Cu1 S1 Te1 Y1 (Pnma) by HSE → calculated band-gap energy 1.70 eV